Ta$_2$O$_5$ (tantala) in Cmmm, (010) slab, 6.5 Å thick film
functional: SevenNet-0+D3(BJ) (machine-learned potential)
surface energy: 0.84 J/m²

RuCo$_2$NiSi$_8$ in P4/mmm
functional: PBEsol
lattice constant a: 5.358 Å
lattice constant c: 5.507 Å